First-principles data

Compound & Symmetry & Case & Method & Result \\
\hline
Ni3B & Pnma & interstitial Si & DFT-r2SCAN & change in total magnetization of the cell upon insertion of one Si atom 0.00 Bohr magnetons \\
CdZn4O5 & Cmc21 & - & HSE06+D3 & cell volume per atom 12.4 Å3/atom \\